Calculated properties

When Cu2 Sn1 Te4 Tl2 (Fmm2) is calculated with r2SCAN+rVV10, the density is 7.62 g/cm³, the energy above competing phases is 19 meV/atom and the cohesive energy is 3.16 eV/atom.